Task: estimate the rev-vdW-DF2 result for an ordered monolayer of the alkyne C6H10 (R-C≡CH → RCC* + ½ H2, R = butyl) on W(110) (clean surface) (surface density 3.54 molecules per nm², 1 in each cell) (remark: this kind of calculation missed its lab check; such changes were mostly too negative).
Answer: work function shift relative to the uncoated surface -1.10 eV

Q: What does r²SCAN+rVV10 on rev-vdW-DF2 geometries give for an ordered monolayer of the thiol C12H10S (R-SH → RS* + H*, R = biphenyl-4-yl, H* on a surface anion) on α-Al2O3 (surface orientation (0001), no adsorbates) (surface density 3.41 molecules per nm², 2 in each cell) (remark: this kind of calculation missed its lab check; such changes were mostly too negative)?
A: The ΔΦ (vacuum level shift, no band bending) is 0.68 eV.

Q: What does r²SCAN+rVV10 on rev-vdW-DF2 geometries give for an ordered monolayer of the silanetriol C11H26O3Si (O-H* + R-Si(OH)3 → O-Si(OH)2R* + H2O, R = undecyl) on (0001) face of α-quartz (SiO2) carrying 9.7 geminal silanol groups per square nanometre (surface density 4.87 molecules per nm², 1 in each cell) (remark: this kind of calculation missed its lab check; such changes were mostly too negative; the silanes aren't cross-linked; includes a rearrangement of the surface)?
A: The ΔΦ (vacuum level shift, no band bending) is -1.32 eV.

Task: estimate the optB88-vdW on rev-vdW-DF2 geometries result for an ordered monolayer of the carboxylic acid C12H22O2 (R-COOH → RCOO* + ½ H2, R = undec-10-enyl) on Cu(111) (clean surface) (surface density 4.55 molecules per nm², 1 in each cell) (remark: this kind of calculation missed its lab check; such changes were mostly too negative; noisy by about 0.05 eV).
Answer: work function shift relative to the uncoated surface -0.64 eV